Computed values

OH/H-terminated AlN(10-10) (OH on every top Al, H on every top N) with 8.6 HCl nm⁻² adsorbed (surface unit cell of 0.93 nm²) was studied in r2SCAN+rVV10 (remark: a rebuilt layer, which a real surface needn't reach; the starting surface has a lower form), where its mean Bader charge per added chlorine atom bonded to 1 Al equals -0.83 e and its average Cl-Al distance for added Cl with 1 bonded Al neighbors equals 2.276 Å.